Relaxed structures from a DFT study of Au on Ga's site at the Ga core of the Frank partial of vacancy type in GaAs (F-43m)

They can include metastable forms and reference structures, such as a clean host or a free molecule. Learned potentials proposed many of the starting structures, and made any amorphous part.

The defect in the dipole's cell (As308AuGa307, charge -1, net moment 1 μB), relaxed in r2SCAN:
616
Lattice="21.3215 -21.2769 -1.8854 20.0624 21.2769 1.9412 0 0 16.0337" pbc="T T T"
Ga 26.288 -11.029 0.029
As 26.291 -8.573 0.035
Ga 28.533 -7.567 0.005
As 33.073 -7.458 0.022
Ga 7.862 -6.641 0.041
As 28.509 -5.152 0.019
Ga 24.01 -4.53 0.035
As 7.912 -4.17 0.03
As 35.284 -3.729 0.043
Ga 10.275 -3.616 -0.032
Ga 3.353 -2.956 0.028
As 24.131 -2.098 0.026
Ga 26.426 -1.229 -0.029
As 3.5 -0.47 0.04
As 37.724 -0.353 0.043
As 19.109 -18.341 0.086
Ga 21.493 -17.578 0.09
As 21.583 -15.115 0.07
Ga 23.94 -14.333 0.059
Ga 16.956 -14.085 0.073
As 23.968 -11.872 0.05
As 17.005 -11.623 0.068
Ga 19.349 -10.94 0.063
Ga 12.427 -10.402 0.075
As 19.378 -8.492 0.062
As 12.442 -7.946 0.088
Ga 21.701 -7.747 0.052
Ga 14.81 -7.387 0.058
Ga 35.273 -6.256 0.05
As 21.708 -5.303 0.052
As 14.843 -4.956 0.061
Ga 17.189 -4.326 0.068
Ga 30.554 -3.775 0.096
Ga 37.64 -2.849 0.051
As 17.242 -1.908 0.093
Ga 19.56 -1.175 0.075
Ga 12.698 -0.592 0.096
Ga 14.955 2.12 0.217
Au 29.606 -1.551 0.677
As 12.599 1.739 0.872
Ga 9.473 7.576 1.788
As 7.359 6.189 1.939
As 14.092 7.658 1.925
As 9.532 10.034 1.878
As 16.307 11.026 1.95
Ga 11.687 11.334 1.905
Ga 27.459 -14.282 2.035
As 27.472 -11.781 2.04
Ga 29.682 -10.607 2.014
As 29.749 -8.146 2.029
Ga 25.13 -7.79 2.043
Ga 31.903 -6.813 2.036
Ga 27.356 -4.472 2.046
As 31.927 -4.321 2.049
As 4.505 -3.836 2.03
Ga 6.892 -3.165 2.032
Ga 34.061 -2.938 2.046
Ga 23.021 -1.259 2.047
As 7.172 -0.651 2.022
As 34.082 -0.29 2.035
Ga 4.814 0.32 2.019
Ga 38.959 0.455 2.047
Ga 31.937 1.108 1.994
As 23.001 1.171 2.043
Ga 25.318 1.93 2.025
As 4.969 2.822 2.009
Ga 7.376 3.612 2.017
As 32.191 3.562 2.02
Ga 34.571 4.064 2.019
As 25.313 4.343 2.021
As 18.539 4.523 2.043
Ga 27.66 4.912 2.012
Ga 20.83 5.298 2.025
As 34.667 6.544 2.008
As 27.727 7.35 2
As 20.847 7.739 1.991
Ga 30.102 7.865 2.001
Ga 23.163 8.473 1.994
Ga 16.338 8.585 1.962
As 30.121 10.323 1.995
As 23.188 10.919 1.98
Ga 25.527 11.599 1.985
Ga 18.613 11.865 1.963
As 25.561 14.049 1.975
As 18.637 14.322 1.953
Ga 20.977 15.103 1.964
As 21.046 17.564 1.956
As 22.681 -18.405 2.1
Ga 17.939 -17.491 2.091
As 25.119 -15.144 2.066
As 18.062 -15.011 2.077
Ga 20.421 -14.279 2.076
As 20.473 -11.817 2.067
As 13.545 -11.331 2.069
Ga 22.807 -11.052 2.057
Ga 15.897 -10.712 2.072
As 22.823 -8.6 2.056
As 15.919 -8.262 2.074
As 8.955 -7.567 2.053
Ga 18.267 -7.619 2.068
Ga 11.304 -6.963 2.062
As 25.1 -5.352 2.05
As 18.293 -5.183 2.072
As 11.32 -4.479 2.069
Ga 20.609 -4.451 2.061
Ga 13.728 -4.112 2.066
As 27.47 -2.051 2.088
As 20.701 -2.016 2.063
As 13.7 -1.717 2.075
Ga 16.078 -1.074 2.081
As 16.257 1.317 2.092
Ga 18.527 2.092 2.062
Ga 13.995 5.264 2.128
As 11.57 4.749 2.538
Ga 29.716 -1.676 3.378
As 12.745 1.501 3.387
As 10.849 6.888 3.663
Ga 12.896 8.285 3.906
As 12.888 10.718 3.924
As 15.148 14.251 3.941
As 17.505 17.6 3.946
As 19.976 20.877 3.946
Ga 26.278 -11.03 4.048
As 12.443 -7.936 4.043
Ga 28.521 -7.559 4.038
Ga 30.556 -3.834 4.024
As 35.289 -3.734 4.049
Ga 3.354 -2.959 4.026
As 3.505 -0.475 3.998
Ga 1.166 0.398 3.993
As 30.561 0.523 3.952
Ga 35.373 0.512 4.022
Ga 21.871 2.01 4.048
Ga 15.042 2.113 4.028
As 8.554 2.617 4.045
As 35.624 3.049 4.025
Ga 3.749 3.655 3.994
As 28.742 4.101 4.038
As 21.919 4.447 4.035
Ga 31.125 4.496 4.041
Ga 24.23 5.179 4.038
Ga 17.434 5.346 4.045
As 31.207 6.951 4.018
Ga 33.573 7.485 4.017
As 24.274 7.613 3.998
As 17.44 7.78 3.986
Ga 26.614 8.266 3.984
Ga 19.737 8.584 3.996
As 26.641 10.703 3.984
As 19.749 11.033 3.974
Ga 29.013 11.249 3.997
Ga 15.129 11.773 3.951
Ga 22.076 11.794 3.981
As 22.12 14.251 3.97
Ga 24.472 14.967 3.981
Ga 17.466 15.13 3.954
Ga 19.872 18.399 3.955
As 19.111 -18.343 4.098
Ga 21.495 -17.582 4.105
As 21.582 -15.118 4.083
Ga 23.938 -14.338 4.075
Ga 16.938 -14.11 4.079
As 23.962 -11.874 4.064
As 16.995 -11.643 4.073
Ga 19.341 -10.951 4.072
Ga 12.432 -10.391 4.058
As 26.286 -8.572 4.05
As 19.373 -8.501 4.071
Ga 21.696 -7.756 4.064
As 33.077 -7.471 4.05
Ga 14.808 -7.369 4.084
Ga 7.855 -6.636 4.057
Ga 35.276 -6.261 4.055
As 21.701 -5.311 4.068
As 28.502 -5.161 4.062
As 14.833 -4.932 4.093
Ga 24.002 -4.539 4.067
Ga 17.184 -4.323 4.076
As 7.897 -4.163 4.061
Ga 37.643 -2.85 4.063
As 24.09 -2.107 4.085
As 17.241 -1.904 4.064
Ga 19.558 -1.168 4.051
Ga 12.702 -0.785 4.133
As 37.723 -0.353 4.05
Ga 8.246 0.115 4.147
As 26.398 1.138 4.054
As 19.566 1.263 4.09
As 15.171 4.506 4.088
Ga 10.264 -3.641 4.175
Ga 26.37 -1.242 4.163
Ga 11.029 3.095 4.252
As 10.348 -1.221 4.814
Ga 28.623 1.798 4.784
Ga 9.557 7.336 5.786
As 9.595 9.884 5.83
As 7.348 6.151 5.901
As 13.994 7.527 5.939
Ga 11.686 11.312 5.932
Ga 27.494 -14.306 6.048
As 27.489 -11.801 6.038
Ga 29.717 -10.66 5.958
As 29.776 -8.185 6.009
Ga 31.883 -6.752 6.032
As 31.867 -4.236 6.04
As 4.468 -3.851 6.039
Ga 34.066 -2.95 6.048
As 34.136 -0.341 6.033
Ga 4.667 0.341 6.028
Ga 31.923 0.832 5.995
As 4.953 2.823 5.998
As 32.148 3.39 6.014
Ga 7.376 3.604 6.017
Ga 34.518 4.012 6.025
As 25.341 4.334 6.031
Ga 27.674 5.044 6.02
Ga 20.813 5.288 6.04
As 34.644 6.504 6.021
As 27.71 7.446 6.009
As 20.859 7.732 5.997
Ga 30.103 7.886 6.015
Ga 16.251 8.516 5.98
Ga 23.172 8.475 6
As 30.127 10.339 6.007
As 23.188 10.918 5.987
As 16.283 10.98 5.961
Ga 25.532 11.58 5.994
Ga 18.592 11.842 5.973
As 25.56 14.035 5.988
As 18.627 14.305 5.962
Ga 20.969 15.095 5.97
As 21.044 17.558 5.96
As 22.694 -18.405 6.112
Ga 17.932 -17.492 6.096
As 25.137 -15.146 6.075
As 18.056 -15.012 6.086
Ga 20.416 -14.277 6.084
As 20.473 -11.814 6.077
As 13.529 -11.321 6.074
Ga 22.808 -11.042 6.067
Ga 15.89 -10.733 6.077
As 22.834 -8.587 6.067
As 15.915 -8.288 6.076
Ga 25.144 -7.762 6.057
As 8.968 -7.572 6.059
Ga 18.259 -7.63 6.076
Ga 11.353 -7.091 6.075
As 25.141 -5.317 6.067
As 18.279 -5.195 6.079
As 11.405 -4.663 6.082
Ga 20.592 -4.462 6.071
Ga 27.396 -4.374 6.08
Ga 13.74 -4.009 6.099
Ga 6.834 -3.165 6.062
As 20.63 -2.027 6.074
As 27.694 -1.964 6.137
As 13.848 -1.565 6.139
Ga 22.939 -1.267 6.07
Ga 16.197 -1.032 6.083
As 6.923 -0.635 6.083
Ga 38.966 0.452 6.056
As 22.944 1.163 6.054
As 16.057 1.371 6.134
Ga 25.231 1.902 6.052
Ga 18.392 2.108 6.079
As 18.51 4.535 6.069
Ga 13.899 5.078 6.074
As 12.109 3.435 6.386
As 10.379 -1.185 7.341
Ga 28.607 1.797 7.263
As 10.704 6.867 7.842
Ga 12.833 8.202 7.939
As 12.877 10.662 7.939
Ga 26.288 -11.036 8.048
Ga 28.542 -7.614 8.031
As 33.064 -7.441 8.042
As 7.912 -4.169 8.047
Ga 10.275 -3.615 7.984
Ga 3.354 -2.956 8.045
Ga 29.501 -1.703 8.017
Ga 8.333 0.211 7.962
Ga 1.166 0.398 8.032
As 30.54 0.477 8.008
As 26.393 1.115 8.039
As 8.586 2.825 8.045
As 35.615 3.04 8.03
Ga 3.77 3.655 8.004
As 28.73 4.098 8.006
As 21.923 4.448 8.04
Ga 31.119 4.457 8.005
Ga 24.229 5.185 8.017
As 31.204 6.924 8.011
Ga 33.563 7.487 8.019
As 24.269 7.617 8.012
As 17.448 7.779 7.982
Ga 26.61 8.264 8.029
Ga 19.743 8.58 7.991
As 26.637 10.7 8.009
As 19.749 11.029 7.979
Ga 29.006 11.249 8.008
Ga 15.112 11.759 7.957
Ga 22.074 11.789 7.988
As 15.143 14.244 7.951
As 22.11 14.244 7.978
Ga 24.459 14.956 7.985
Ga 17.463 15.126 7.962
As 17.51 17.598 7.954
Ga 19.881 18.401 7.964
As 20.001 20.88 7.954
As 19.108 -18.343 8.101
Ga 21.492 -17.579 8.106
As 21.582 -15.116 8.087
Ga 23.939 -14.335 8.076
Ga 16.939 -14.105 8.09
As 23.968 -11.873 8.067
As 16.995 -11.639 8.085
Ga 19.34 -10.951 8.081
Ga 12.423 -10.406 8.091
As 26.291 -8.581 8.053
As 19.371 -8.502 8.08
As 12.438 -7.95 8.104
Ga 21.693 -7.756 8.072
Ga 14.806 -7.391 8.075
Ga 7.862 -6.639 8.058
Ga 35.272 -6.259 8.066
As 21.696 -5.314 8.074
As 28.523 -5.213 8.052
As 14.837 -4.96 8.077
Ga 23.995 -4.539 8.069
Ga 17.181 -4.329 8.084
Ga 30.553 -3.854 8.066
As 35.281 -3.735 8.06
Ga 37.638 -2.852 8.067
As 24.045 -2.11 8.079
As 17.222 -1.91 8.105
Ga 26.322 -1.282 8.056
Ga 19.531 -1.172 8.086
Ga 12.699 -0.592 8.111
As 3.501 -0.471 8.057
As 37.714 -0.355 8.059
Ga 35.358 0.507 8.052
As 19.565 1.259 8.054
Ga 21.867 2.013 8.058
As 15.112 4.524 8.119
Ga 17.39 5.348 8.08
Ga 14.957 2.119 8.234
Ga 10.731 4.362 8.161
As 12.601 1.739 8.887
Ga 9.474 7.574 9.803
As 14.093 7.659 9.946
As 9.534 10.031 9.892
Ga 11.683 11.347 9.926
Ga 29.69 -10.621 10.033
Ga 27.417 -4.369 10.047
As 4.505 -3.836 10.047
Ga 6.893 -3.164 10.049
As 7.174 -0.651 10.039
As 34.073 -0.311 10.049
Ga 4.815 0.319 10.036
Ga 31.864 0.968 10.027
As 4.97 2.821 10.025
As 32.152 3.459 10.027
Ga 7.376 3.611 10.033
Ga 34.534 4.022 10.032
As 25.301 4.35 10.038
Ga 27.648 4.91 10.033
Ga 20.829 5.299 10.044
As 7.361 6.187 9.955
As 34.646 6.511 10.024
As 27.724 7.348 10.017
As 20.846 7.74 10.009
Ga 30.1 7.857 10.016
Ga 23.161 8.476 10.013
Ga 16.339 8.585 9.98
As 30.119 10.317 10.01
As 23.187 10.92 9.997
As 16.307 11.026 9.968
Ga 25.527 11.599 10.003
Ga 18.613 11.864 9.981
As 25.561 14.049 9.992
As 18.637 14.32 9.971
Ga 20.976 15.102 9.981
As 21.047 17.563 9.974
As 22.681 -18.406 10.115
Ga 17.938 -17.491 10.104
As 25.119 -15.146 10.083
As 18.062 -15.011 10.093
Ga 20.422 -14.276 10.092
Ga 27.46 -14.286 10.052
As 20.477 -11.813 10.083
As 27.475 -11.786 10.058
As 13.541 -11.338 10.084
Ga 22.814 -11.041 10.073
Ga 15.893 -10.718 10.088
As 22.839 -8.585 10.071
As 15.914 -8.267 10.09
As 29.767 -8.164 10.051
Ga 25.15 -7.757 10.059
As 8.954 -7.567 10.068
Ga 18.261 -7.624 10.084
Ga 11.303 -6.964 10.078
Ga 31.896 -6.774 10.059
As 25.153 -5.31 10.062
As 18.282 -5.188 10.089
As 11.318 -4.479 10.085
Ga 20.595 -4.455 10.078
As 31.895 -4.271 10.06
Ga 13.726 -4.113 10.083
Ga 34.059 -2.938 10.061
As 20.642 -2.018 10.08
As 27.717 -1.943 10.054
As 13.696 -1.718 10.093
Ga 22.937 -1.249 10.067
Ga 16.072 -1.074 10.101
Ga 38.958 0.453 10.059
As 22.989 1.178 10.062
As 16.257 1.317 10.111
Ga 25.311 1.94 10.05
Ga 18.526 2.093 10.082
As 18.539 4.523 10.062
Ga 13.996 5.265 10.147
As 11.571 4.751 10.555
As 12.745 1.501 11.403
As 10.849 6.889 11.681
Ga 12.893 8.292 11.924
As 12.884 10.727 11.943
Ga 28.517 -7.577 12.042
Ga 3.354 -2.959 12.043
As 3.505 -0.475 12.015
Ga 1.166 0.397 12.009
Ga 35.378 0.511 12.039
Ga 15.043 2.112 12.046
As 35.622 3.047 12.039
Ga 3.749 3.654 12.011
Ga 31.122 4.474 12.041
As 31.206 6.934 12.025
Ga 33.569 7.477 12.03
As 24.273 7.616 12.017
As 17.44 7.78 12.004
Ga 26.614 8.264 12.002
Ga 19.738 8.583 12.015
As 26.641 10.702 12.001
As 19.749 11.033 11.992
Ga 29.012 11.248 12.011
Ga 15.128 11.776 11.969
Ga 22.076 11.794 11.999
As 15.144 14.252 11.961
As 22.12 14.251 11.988
Ga 24.473 14.967 11.998
Ga 17.463 15.129 11.972
As 17.503 17.598 11.962
Ga 19.871 18.398 11.971
As 19.976 20.876 11.96
As 19.11 -18.342 12.113
Ga 21.494 -17.581 12.12
As 21.582 -15.118 12.099
Ga 23.937 -14.338 12.09
Ga 16.946 -14.102 12.096
As 23.961 -11.875 12.08
As 16.999 -11.638 12.089
Ga 26.275 -11.034 12.062
Ga 19.345 -10.948 12.088
Ga 12.432 -10.391 12.072
As 26.282 -8.577 12.064
As 19.374 -8.5 12.086
As 12.443 -7.936 12.059
Ga 21.697 -7.755 12.076
Ga 14.807 -7.369 12.1
As 33.062 -7.446 12.076
Ga 7.855 -6.637 12.073
Ga 35.27 -6.258 12.076
As 21.701 -5.313 12.077
As 28.511 -5.187 12.05
As 14.83 -4.932 12.11
Ga 24 -4.54 12.062
Ga 17.181 -4.324 12.095
As 7.897 -4.163 12.078
Ga 30.556 -3.85 12.052
As 35.28 -3.734 12.068
Ga 37.638 -2.851 12.078
As 24.046 -2.11 12.051
As 17.229 -1.904 12.088
Ga 26.322 -1.284 12.067
Ga 19.541 -1.166 12.081
As 37.725 -0.355 12.061
As 30.55 0.484 12.05
As 26.399 1.112 12.056
As 19.565 1.265 12.112
Ga 21.871 2.013 12.071
As 8.554 2.617 12.062
As 28.736 4.095 12.056
As 21.918 4.449 12.056
As 15.173 4.505 12.106
Ga 24.228 5.183 12.059
Ga 17.435 5.346 12.065
Ga 10.265 -3.64 12.192
Ga 29.515 -1.695 12.152
Ga 12.703 -0.784 12.153
Ga 8.247 0.115 12.164
Ga 11.028 3.096 12.267
As 10.349 -1.221 12.833
Ga 28.619 1.797 12.813
Ga 9.558 7.337 13.807
As 7.349 6.151 13.919
As 9.598 9.885 13.855
Ga 29.714 -10.652 13.98
As 29.768 -8.173 14.028
Ga 27.394 -4.372 14.038
As 27.687 -1.964 13.984
As 34.164 -0.335 14.049
Ga 4.666 0.341 14.045
Ga 31.986 0.881 14.017
As 4.952 2.823 14.015
As 32.168 3.427 14.027
Ga 7.376 3.604 14.034
Ga 34.534 4.03 14.041
As 25.348 4.331 14.043
Ga 27.681 5.04 14.043
As 34.653 6.517 14.037
As 27.713 7.443 14.026
As 13.994 7.528 13.953
As 20.859 7.731 14.016
Ga 30.105 7.885 14.022
Ga 16.251 8.517 13.997
Ga 23.173 8.474 14.02
As 30.128 10.338 14.018
As 23.189 10.918 14.005
As 16.282 10.981 13.978
Ga 11.68 11.331 13.95
Ga 25.533 11.58 14.011
Ga 18.592 11.843 13.991
As 25.56 14.035 14.005
As 18.627 14.306 13.978
Ga 20.969 15.095 13.987
As 21.044 17.558 13.976
As 22.693 -18.404 14.128
Ga 17.937 -17.487 14.113
As 25.137 -15.145 14.091
As 18.062 -15.006 14.103
Ga 20.42 -14.274 14.101
Ga 27.494 -14.303 14.065
As 20.476 -11.811 14.093
As 27.488 -11.797 14.054
As 13.535 -11.309 14.09
Ga 22.809 -11.04 14.084
Ga 15.896 -10.725 14.093
As 22.835 -8.585 14.08
As 15.92 -8.281 14.092
Ga 25.143 -7.761 14.069
As 8.969 -7.574 14.075
Ga 18.264 -7.624 14.091
Ga 11.353 -7.091 14.092
Ga 31.871 -6.739 14.072
As 25.141 -5.316 14.065
As 18.284 -5.191 14.094
As 11.405 -4.663 14.1
Ga 20.598 -4.458 14.083
As 31.853 -4.214 14.094
Ga 13.74 -4.009 14.118
As 4.468 -3.851 14.056
Ga 6.834 -3.166 14.079
Ga 34.059 -2.946 14.069
As 20.648 -2.024 14.088
Ga 22.963 -1.268 14.075
Ga 16.198 -1.032 14.111
As 6.923 -0.635 14.099
Ga 38.967 0.453 14.071
As 22.96 1.163 14.071
Ga 25.251 1.897 14.053
Ga 18.392 2.108 14.099
As 18.511 4.535 14.089
Ga 13.899 5.079 14.089
Ga 20.814 5.288 14.061
As 13.849 -1.564 14.162
As 16.057 1.371 14.153
As 12.108 3.438 14.401
Ga 28.684 1.783 15.291
As 10.378 -1.185 15.36
As 10.704 6.866 15.862
As 12.878 10.662 15.949
Ga 8.332 0.211 15.979
Ga 1.165 0.399 16.049
As 30.679 0.535 16.031
As 26.441 1.151 16.046
As 35.622 3.052 16.048
Ga 3.769 3.656 16.02
As 28.753 4.099 16.026
Ga 31.136 4.493 16.019
Ga 24.236 5.178 16.033
As 31.211 6.951 16.024
Ga 33.572 7.502 16.034
As 24.273 7.612 16.029
As 17.448 7.78 15.999
Ga 12.832 8.202 15.952
Ga 26.613 8.263 16.045
Ga 19.743 8.581 16.008
As 26.638 10.699 16.026
As 19.749 11.03 15.996
Ga 29.008 11.247 16.023
Ga 15.112 11.76 15.974
Ga 22.074 11.789 16.005
As 15.142 14.246 15.967
As 22.11 14.245 15.995
Ga 24.459 14.956 16.002
Ga 17.463 15.128 15.979
As 17.508 17.6 15.97
Ga 19.879 18.402 15.979
As 20.001 20.88 15.969
Ga 35.373 0.515 16.076
As 19.573 1.257 16.072
Ga 21.876 2.008 16.072
As 8.585 2.825 16.062
As 21.928 4.444 16.058
As 15.111 4.524 16.135
Ga 17.389 5.349 16.097
Ga 10.731 4.36 16.179
